Calculated properties

Crystal & System & Method & Remark & Result \\
\hline
Cl-terminated Si(100)-(2×1) (one Cl per dimer atom) & etch step (*Si)2(*SiCl)Si• + CF4(g) → (*Si)2(*SiCl)SiF + CF3(g) (the dangling bond taking F from CF4), 1.18 nm² cell & HSE06-D3(BJ)//r2SCAN+rVV10 & its k-points omit Γ, so the gap may be too wide & calculated gap of the thin slab with its surface states (before the step) 1.48 eV; highest occupied level of the slab (before the step, relative to vacuum) -6.32 eV; lowest unoccupied level of the slab (before the step, relative to vacuum) -4.84 eV; calculated gap of the thin slab with its surface states (at the transition state) 0.70 eV; calculated gap of the thin slab with its surface states (after the step, with any gaseous product gone) 1.95 eV; highest occupied level of the slab (after the step, with any gaseous product gone, relative to vacuum) -6.61 eV \\
amorphous SiO$_2$ surface with 1.4 free OH/nm² & etch step (*O)3Si(OH) + HF(g) → (*O)2SiF(OH) + *OH (HF breaking the Si-O back bond, with a neighbouring group of the surface as the proton's relay), at the Si that starts bonded to O at 1.62, O at 1.63, O at 1.65 and O at 1.66 Å, whose 1.63 Å bond breaks, 1.45 nm² cell & HSE06-D3(BJ)//r2SCAN+rVV10 & one patch of a glass that a learned potential made; one site of one small amorphous model; the surface is metastable, as it has a lower form & calculated gap of the thin slab with its surface states (before the step) 6.90 eV; highest occupied level of the slab (before the step, relative to vacuum) -8.95 eV; lowest unoccupied level of the slab (before the step, relative to vacuum) -2.05 eV \\
a-Si$_3$N$_4$ (NH$_2$ areal density = 4.3 nm⁻², NH areal density = 4.3 nm⁻²) & etch step (*N)2(*NH)Si(NH2) + H2O(g) → (*N)2(*NH)Si(OH) + NH3(g) (H2O replacing NH2), at the Si that starts bonded to N at 1.71, N at 1.71, N at 1.81 and N at 1.85 Å, whose 1.71 Å bond breaks, 1.16 nm² cell & HSE06-D3(BJ)//r2SCAN+rVV10 & one patch of a glass that a learned potential made; one site of one small amorphous model; the surface is metastable, as it has a lower form & calculated gap of the thin slab with its surface states (before the step) 4.34 eV; highest occupied level of the slab (before the step, relative to vacuum) -5.17 eV; lowest unoccupied level of the slab (before the step, relative to vacuum) -0.83 eV \\